Simulation summary

CsCl-type cesium bromide, -2.4% (110) biaxial strain | GW (G₀W₀@PBE) | calculated minimum direct energy gap 6.950 eV; vs measured: unstrained CsBr (CsCl type, Pm-3m): band gap 7.3 eV (mostly low-temperature values)
Ge$_{8}$SSe$_{7}$ (Cm, No. 8), (001)-plane biaxial strain: +2.4%, cell clamped out of plane | HSE06@PBE | calculated minimum direct energy gap 1.580 eV